Calculated properties

formula	case	method	remark	result
a bilayer of HfSSe (S-Hf-Se from the bottom) on SnS2 in AbC BaC stacking	sites lettered from the bottom, anions in capitals, strained to a common lattice	HSE06 on r2SCAN+rVV10 geometries	not checked against measurements	valence band maximum relative to the vacuum above (at Γ) -6.333 eV; share of the valence band maximum on layer 1 from the bottom 0.00 %; share of the valence band maximum on layer 2 from the bottom 100 %; conduction band minimum relative to the vacuum above (at M) -4.999 eV; share of the conduction band minimum on layer 1 from the bottom 99 %; share of the conduction band minimum on layer 2 from the bottom 1 %
ML GaSe/ML Al<sub>2</sub>Se<sub>3</sub> vdW heterostructure (Al<sub>2</sub>Se<sub>3</sub> in the polar α-In<sub>2</sub>Se<sub>3</sub> phase)	1×1 on 1×1 cells, the polar layer strained to fit, the polar layer's dipole away from GaSe, which lies on its sixfold side	r2SCAN+rVV10	not checked against measurements	valence band maximum relative to the vacuum above (at 0.21 of the way from Γ to K) -5.971 eV; share of the valence band maximum on layer 1 from the bottom 8 %; share of the valence band maximum on layer 2 from the bottom 92 %; conduction band minimum relative to the vacuum above (at M) -4.858 eV; share of the conduction band minimum on layer 1 from the bottom 99 %; share of the conduction band minimum on layer 2 from the bottom 1 %
bilayer of SnSSe (S-Sn-Se from the bottom) in AbC BaC stacking	sites lettered from the bottom, anions in capitals	r2SCAN+rVV10	not checked against measurements	valence band maximum relative to the vacuum above (at 0.04 of the way from Γ to M) -6.158 eV; share of the valence band maximum on layer 1 from the bottom 99 %; share of the valence band maximum on layer 2 from the bottom 1 %; conduction band minimum relative to the vacuum above (at M) -5.077 eV; share of the conduction band minimum on layer 1 from the bottom 18 %; share of the conduction band minimum on layer 2 from the bottom 82 %
1L CuInP<sub>2</sub>Se<sub>6</sub> (CuInP<sub>2</sub>S<sub>6</sub> prototype)	at +1% biaxial strain, relaxed from a polar start, dipole pointing up	r2SCAN+rVV10	not checked against measurements	valence band maximum relative to the vacuum above (at Γ) -5.679 eV; conduction band minimum relative to the vacuum above (at Γ) -4.343 eV
a 5-layer stack of MoSe2 in AbA CaC BcB CaC AbA stacking	sites lettered from the bottom, anions in capitals	r2SCAN+rVV10	not checked against measurements	valence band maximum relative to the vacuum above (at Γ) -5.285 eV; share of the valence band maximum on layer 1 from the bottom 8 %; share of the valence band maximum on layer 2 from the bottom 27 %; share of the valence band maximum on layer 3 from the bottom 30 %; share of the valence band maximum on layer 4 from the bottom 27 %; share of the valence band maximum on layer 5 from the bottom 8 %
AbC/BcA-stacked SnSSe over PtSe<sub>2</sub> (Se, Sn and S planes from the bottom up)	sites lettered from the bottom, anions in capitals, strained to a common lattice	rev-vdW-DF2	not checked against measurements	valence band maximum relative to the vacuum above -6.030 eV; conduction band minimum relative to the vacuum above -5.612 eV
two-layer PtSSe on ZrS<sub>2</sub> heterostructure in the AbC BaC stacking, with Se-Pt-S sequence from the bottom in the top layer	sites lettered from the bottom, anions in capitals, strained to a common lattice	LDA	not checked against measurements	valence band maximum relative to the vacuum above -6.502 eV; conduction band minimum relative to the vacuum above -6.352 eV
bilayer of H-MoSTe (S-Mo-Te from the bottom) on H-MoSTe (Te-Mo-S from the bottom) in AbA BcB stacking	sites lettered from the bottom, anions in capitals	r2SCAN+rVV10	not checked against measurements	valence band maximum relative to the vacuum above (at Γ) -3.861 eV; share of the valence band maximum on layer 1 from the bottom 47 %; share of the valence band maximum on layer 2 from the bottom 53 %; conduction band minimum relative to the vacuum above (at K) -3.517 eV; share of the conduction band minimum on layer 1 from the bottom 100 %; share of the conduction band minimum on layer 2 from the bottom 0.00 %
monolayer of NbOCl<sub>2</sub> isostructural with NbOI<sub>2</sub>	at -2% biaxial strain, relaxed from a polar start	PBEsol with spin-orbit coupling	not checked against measurements; it has no polar well	valence band maximum relative to the vacuum above (at S) -5.919 eV; conduction band minimum relative to the vacuum above (at Γ) -5.276 eV
Janus monolayer of SnS-type SnSiTe<sub>2</sub> with the SiTe half above and the SnTe half below	relaxed from a polar start	r2SCAN+rVV10	not checked against measurements; another form is lower than the polar one	valence band maximum relative to the vacuum above (at 0.76 of the way from Γ to X) -4.474 eV; conduction band minimum relative to the vacuum above (at 0.12 of the way from Y to S) -3.726 eV
6-layer stack of BN in Ab Bc Ca Ab Ca Ab stacking	sites lettered from the bottom, anions in capitals	rev-vdW-DF2	not checked against measurements	valence band maximum relative to the vacuum above -5.622 eV; conduction band minimum relative to the vacuum above -1.649 eV
parallel CdI<sub>2</sub>-type ZnBr<sub>2</sub>-on-PtSe<sub>2</sub> bilayer in AbC AbC registry	sites lettered from the bottom, anions in capitals, strained to a common lattice	rev-vdW-DF2 with spin-orbit coupling	not checked against measurements	valence band maximum relative to the vacuum above (at Γ) -5.476 eV; share of the valence band maximum on layer 1 from the bottom 100 %; share of the valence band maximum on layer 2 from the bottom 0.00 %; conduction band minimum relative to the vacuum above (at 0.44 of the way from Γ to M) -4.321 eV; share of the conduction band minimum on layer 1 from the bottom 97 %; share of the conduction band minimum on layer 2 from the bottom 3 %
an antiparallel bilayer of H-WTe2 on PtS2 in AbC AcA stacking	sites lettered from the bottom, anions in capitals, strained to a common lattice	HSE06 on r2SCAN+rVV10 geometries	not checked against measurements	valence band maximum relative to the vacuum above (at K) -4.991 eV; share of the valence band maximum on layer 1 from the bottom 0.00 %; share of the valence band maximum on layer 2 from the bottom 100 %; conduction band minimum relative to the vacuum above (at 0.50 of the way from Γ to M) -4.017 eV; share of the conduction band minimum on layer 1 from the bottom 92 %; share of the conduction band minimum on layer 2 from the bottom 8 %
bilayer of PtSSe (S-Pt-Se from the bottom) in AbC BcA stacking	sites lettered from the bottom, anions in capitals	HSE06 on r2SCAN+rVV10 geometries	not checked against measurements	valence band maximum relative to the vacuum above (at 0.25 of the way from Γ to K) -5.427 eV; share of the valence band maximum on layer 1 from the bottom 60 %; share of the valence band maximum on layer 2 from the bottom 40 %; conduction band minimum relative to the vacuum above (at 0.73 of the way from Γ to K) -3.921 eV; share of the conduction band minimum on layer 1 from the bottom 10 %; share of the conduction band minimum on layer 2 from the bottom 90 %
bilayer of boron phosphide on WSSe (Se-W-S from the bottom) in AbA Bc stacking	sites lettered from the bottom, anions in capitals, strained to a common lattice	r2SCAN+rVV10	not checked against measurements	valence band maximum relative to the vacuum above (at K) -5.369 eV; share of the valence band maximum on layer 1 from the bottom 2 %; share of the valence band maximum on layer 2 from the bottom 98 %; conduction band minimum relative to the vacuum above (at K) -4.320 eV; share of the conduction band minimum on layer 1 from the bottom 7 %; share of the conduction band minimum on layer 2 from the bottom 93 %
In<sub>2</sub>Se<sub>2</sub>Te quintuple layer of α-In<sub>2</sub>Se<sub>3</sub> type (Se-In-Te-In-Se from the top)	relaxed from a polar start, fourfold metal below and sixfold above	PBEsol	not checked against measurements; rough, as the gap is nearly or fully closed; another form is lower than the polar one	valence band maximum relative to the vacuum above -5.569 eV; conduction band minimum relative to the vacuum above -5.569 eV
a 6-layer stack of MoS2 in AbA BcB CaC BcB CaC BcB stacking	sites lettered from the bottom, anions in capitals	rev-vdW-DF2	not checked against measurements	valence band maximum relative to the vacuum above -5.479 eV; conduction band minimum relative to the vacuum above -4.563 eV
bilayer of α-In2Se3-type In2Te3 (fourfold side down) on α-In2Se3-type In2Te3 (fourfold side up) in AcBbA BaAcB stacking	sites lettered from the bottom, anions in capitals	HSE06 on r2SCAN+rVV10 geometries	not checked against measurements	valence band maximum relative to the vacuum above (at 0.29 of the way from Γ to M) -5.967 eV; share of the valence band maximum on layer 1 from the bottom 50 %; share of the valence band maximum on layer 2 from the bottom 50 %; conduction band minimum relative to the vacuum above (at Γ) -4.906 eV; share of the conduction band minimum on layer 1 from the bottom 50 %; share of the conduction band minimum on layer 2 from the bottom 50 %
monolayer GaSe on a polar monolayer of CuBiP2Se6	√3×√3 on 1×1 cells, rotated by 30°, the polar layer strained to fit, the polar layer's dipole away from GaSe, which lies on its side without the Cu	optB86b-vdW	not checked against measurements	valence band maximum relative to the vacuum above -5.810 eV; conduction band minimum relative to the vacuum above -4.671 eV
HfSSe-on-ZrS<sub>2</sub> bilayer, AbC AbC stacked, with the HfSSe layer ordered S-Hf-Se upward	sites lettered from the bottom, anions in capitals, strained to a common lattice	rev-vdW-DF2	not checked against measurements	valence band maximum relative to the vacuum above -5.901 eV; conduction band minimum relative to the vacuum above -5.465 eV
SnSSe-on-ZrSe<sub>2</sub> bilayer, AbC AbC stacked, with the SnSSe layer ordered S-Sn-Se upward	sites lettered from the bottom, anions in capitals, strained to a common lattice	optB86b-vdW	not checked against measurements	valence band maximum relative to the vacuum above -5.498 eV; conduction band minimum relative to the vacuum above -5.313 eV
antiparallel MgBr<sub>2</sub>/HfSe<sub>2</sub> heterobilayer with AbC AcB stacking (MgBr<sub>2</sub> on top)	sites lettered from the bottom, anions in capitals, strained to a common lattice	rev-vdW-DF2	not checked against measurements	valence band maximum relative to the vacuum above -5.632 eV; conduction band minimum relative to the vacuum above -5.017 eV
a parallel bilayer of WSi2N4 in AbBcBbA BcCaCcB stacking	under a vertical pressure of 4 GPa, sites lettered from the bottom, anions in capitals	HSE06 on r2SCAN+rVV10 geometries	not checked against measurements	valence band maximum relative to the vacuum above (at Γ) -5.210 eV; share of the valence band maximum on layer 1 from the bottom 96 %; share of the valence band maximum on layer 2 from the bottom 4 %; conduction band minimum relative to the vacuum above (at K) -2.790 eV; share of the conduction band minimum on layer 1 from the bottom 0.00 %; share of the conduction band minimum on layer 2 from the bottom 100 %
bilayer of GaSe-type GaInS2 (S-In-Ga-S from the bottom) on GaSe-type GaInS2 (S-Ga-In-S from the bottom) in AbbA BaaB stacking	sites lettered from the bottom, anions in capitals	rev-vdW-DF2 with spin-orbit coupling	not checked against measurements	valence band maximum relative to the vacuum above (at 0.21 of the way from Γ to K) -6.093 eV; share of the valence band maximum on layer 1 from the bottom 50 %; share of the valence band maximum on layer 2 from the bottom 50 %; conduction band minimum relative to the vacuum above (at Γ) -4.678 eV; share of the conduction band minimum on layer 1 from the bottom 50 %; share of the conduction band minimum on layer 2 from the bottom 50 %